crystal & case & functional & remark & result \\
\hline
clean TiN (100) facet & Mo(CO)6 adsorbed on a full inhibitor layer of methanethiol (bound by MeSH → CH3S* + ½ H2; 6.2 per nm²), surface cell area 1.78 nm² & rev-vdW-DF2//r2SCAN+rVV10 & not checked against measurements & E$_{ads}$ of the molecule (negative = bound) -0.33 eV \\
bare Cu(111) & bis(acetylacetonato)dioxomolybdenum adsorbed, 1.48 nm² cell & r2SCAN+rVV10 & - & d$_{min}$(O_molecule–Cu_surface) 1.98 Å; maximum Mo-O bond elongation upon adsorption 14 %; Bader net charge of the adsorbate -0.75 e \\
amorphous Si$_{3}$N$_{4}$ film surface with NH$_{2}$ and NH site densities of 4.3 and 4.3 nm⁻², respectively & tetrakis(dimethylamido)hafnium adsorbed on a full inhibitor layer of phenol (bound by phenol → C6H5O* + H*; 1.7 per nm²), less one molecule per cell,, surface cell area 1.16 nm² & HSE06-D3(BJ)//r2SCAN+rVV10 & not checked against measurements; one patch of a glass that a learned potential made; the slab has a lower form & E$_{ads}$ of the molecule (negative = bound) -1.23 eV \\
clean W(110) surface & reaction Hf(NMe2)4 → C8H23HfN4* + H* (by C-H scission; Hf(NMe2)4 = tetrakis(dimethylamido)hafnium) at a full inhibitor layer of (dimethylamino)dimethyl(octyl)silane (bound by SiMe2(nOct)(NMe2) → SiC11H26N* + CH3*; 1.3 per nm²), less one molecule per cell,, 1.48 nm² supercell, gas pressure 10 Pa & transition-state theory on optB88-vdW//r2SCAN+rVV10 & not checked against measurements; with estimated vibrations & base-10 logarithm of the per-site net rate in s⁻¹ at 150 °C, assuming no competing reactions 2.7; base-10 logarithm of the per-site net rate in s⁻¹ at 250 °C, assuming no competing reactions 1.0; base-10 logarithm of the per-site net rate in s⁻¹ at 350 °C, assuming no competing reactions -0.2 \\
a-MoO$_{3}$ surface (4.1 OH nm⁻²) representing the native oxide of molybdenum & reaction [C6H6N]* + Ru(EtCp)2 → EtCp* + [C6H6N]Ru(EtCp) (Ru(EtCp)2 = bis(ethylcyclopentadienyl)ruthenium) at a full inhibitor layer of aniline (bound by aniline + OH* → C6H6N* + H2O; 2.7 per nm²), 1.46 nm² supercell, gas pressure 10 Pa & transition-state theory on optB88-vdW//r2SCAN+rVV10 & not checked against measurements; a structure isn't fully relaxed; from a constrained structure, not a true saddle; one patch of a glass that a learned potential made; the product can fall back, so it assumes a further step that takes 1 s; with estimated vibrations & base-10 logarithm of the per-site net rate in s⁻¹ at 150 °C, assuming no competing reactions -21.5; base-10 logarithm of the per-site net rate in s⁻¹ at 250 °C, assuming no competing reactions -19.9; base-10 logarithm of the per-site net rate in s⁻¹ at 350 °C, assuming no competing reactions -17.5 \\
clean Ru(0001) surface & reaction [C5H14NSi]* + TiBr4 → Br* + [C5H14NSi]TiBr3* at a full inhibitor layer of (dimethylamino)trimethylsilane (bound by SiMe3(NMe2) → SiC5H14N* + ½ H2; 1.9 per nm²), 1.57 nm² supercell, gas pressure 10 Pa & transition-state theory on rev-vdW-DF2//r2SCAN+rVV10 & not checked against measurements; from a constrained structure, not a true saddle; the adsorbed precursor is ionized, so this holds only at about one per cell; the rate leaves out the wait in a deeper state, so may be far too fast; the top may be a constrained point on the way into the layer; with estimated vibrations & log10 of the first-order rate constant for reaction of the adsorbed species, in s⁻¹, at 400 °C 11.2 \\
clean Mo(110) surface & reaction C4H10N* + H2 → BuNH2 + H* at a full inhibitor layer of butylamine (bound by BuNH2 → C4H10N* + ½ H2; 5.9 per nm²), 1.54 nm² supercell, gas pressure 10 Pa & transition-state theory on rev-vdW-DF2//r2SCAN+rVV10 & r2SCAN+rVV10 missed its lab check on layers' densities and losses & Arrhenius activation energy of the gaseous product's desorption step, 250 °C 0.95 eV; log10 k in s⁻¹ for the product desorption step at 250 °C 8.8 \\
bare C54-TiSi$_{2}$(001) slab & H2 adsorbed on a full inhibitor layer of ethanol (bound by EtOH → C2H5O* + H*; 5.1 per nm²), 1.57 nm² supercell, gas pressure 10 Pa & transition-state theory on rev-vdW-DF2//r2SCAN+rVV10 & r2SCAN+rVV10 missed its lab check on layers' densities and losses; the reference surface relaxed to a lower form; the slab has a lower form & log10 of the equilibrium fractional coverage of the molecular (non-dissociated) precursor state at 250 °C, ignoring its reactions -6.3 \\
bare a-HfO$_{2}$ & reaction Ru(tmm)(CO)3 → Ru(tmm)(CO)2* + CO (Ru(tmm)(CO)3 = tricarbonyl(trimethylenemethane)ruthenium) at a full inhibitor layer of aniline (bound by aniline → C6H6N* + H*; 1.7 per nm²), surface cell area 1.19 nm² & rev-vdW-DF2//r2SCAN+rVV10 & not checked against measurements; an unconfirmed saddle; one patch of a glass that a learned potential made & ΔE$_{TS}$ (vs. separated reactants) 1.36 eV; activation energy from the adsorbed state 2.00 eV; E$_{TS}$(inhibited) − E$_{TS}$(uninhibited), each at its best site 0.93 eV \\
dried amorphous SiO2, with strained, exposed Si and 1.4 free OH per nm² & reaction [C4H9S]* + Ru(EtCp)2 → EtCp* + [C4H9S]Ru(EtCp) (Ru(EtCp)2 = bis(ethylcyclopentadienyl)ruthenium) at a full inhibitor layer of butanethiol (bound by BuSH → C4H9S* + H*; 0.7 per nm²), 1.45 nm² cell, gas at 10 Pa & transition-state theory on r2SCAN+rVV10 & not checked against measurements; from a constrained structure, not a true saddle; one patch of a glass that a learned potential made; the slab has a lower form; with estimated vibrations & log10(ν / s⁻¹) of the reaction out of the adsorbed state at 250 °C 11.1; log10 of the first-order rate constant for reaction of the adsorbed species, in s⁻¹, at 250 °C -19.7 \\
AlN(0001), with NH2 on three in four of the top Al atoms and NH3 on the rest, carrying the product of N-H* + Ru(dmpd)2 → N-Ru(dmpd)* + Hdmpd & reaction Ru(dmpd)* + H2 → RuH* + Hdmpd, 1.00 nm² supercell, gas pressure 10 Pa & transition-state theory on r2SCAN+rVV10 & not checked against measurements; the polar slab has an unscreened field; the precursor's own reaction is doubtful; the reference surface relaxed to a lower form; the saddle may be that of another motion & Arrhenius activation energy of the surface reaction starting from the adsorbed state at 250 °C 1.41 eV; log10(ν / s⁻¹) of the reaction out of the adsorbed state at 250 °C 12.5; log10 of the first-order rate constant for reaction of the adsorbed species, in s⁻¹, at 250 °C -1.0; lg(k$_{rev}$/s⁻¹), T = 250 °C 7.0; log₁₀ of the forward reaction rate per surface site (s⁻¹) at 250 °C, back reaction ignored -7.8 \\
hydroxylated monoclinic ZrO2(-111), with 4.5 bridging OH per nm² & reaction [C4H10O3P]H* + Hf(NMe2)4 → [C4H10O3P]Hf(NMe2)3* + HNMe2 (Hf(NMe2)4 = tetrakis(dimethylamido)hafnium) at a full inhibitor layer of butylphosphonic acid (bound by BuPO3H2 + OH* → PC4H10O3* + H2O; 4.5 per nm²), less one molecule per cell,, 1.33 nm² cell, gas at 10 Pa & transition-state theory on HSE06-D3(BJ)//r2SCAN+rVV10 & not checked against measurements; a chelated product may be lower; the reference layer relaxed to a lower form; the top may be a constrained point on the way into the layer; with estimated vibrations & lg(k$_{rev}$/s⁻¹), T = 250 °C 1.6 \\
clean Co(0001) surface & H2 adsorbed on a full inhibitor layer of acetic acid (bound by AcOH → C2H3O2* + ½ H2; 6.8 per nm²), surface cell area 1.47 nm² & r2SCAN+rVV10 & includes a rearrangement of the surface & d$_{min}$(H_molecule–Co_surface) 1.68 Å; maximum H-H bond elongation in the molecule upon adsorption 10 %; Bader net charge of the adsorbate 0.00 e \\
hydrogen-terminated 4H-SiC(0001) surface with one H bonded to each topmost Si & reaction Mo(PhEt)2 → Mo(PhEt)* + PhEt (Mo(PhEt)2 = bis(ethylbenzene)molybdenum), 0.98 nm² supercell, gas pressure 10 Pa & transition-state theory on r2SCAN+rVV10 & this method missed its lab check on sticking probabilities; a lower path may exist; a structure isn't fully relaxed; on the hexagonally stacked one of this polytype's two terraces & log10 of the reactive sticking probability at 250 °C -19.5 \\